First-principles data

crystal, case, theory, remark, A_iso(¹²¹Sb) [MHz], anisotropic HFCC A_dip(¹²¹Sb) (with A∥ = A_iso + 2A_dip) [MHz]
hexagonal La2O3, "antimony replacing lanthanum, charge -1, spin 1/2, about Cs symmetry, nucleus: Sb with 3 O at 2.04 to 2.17 Å, part of the defect and with the most spin", DD-PBE0 on HSE06 geometries, this charge is never the stable one; the isotropic part lacks core polarization, 229, 395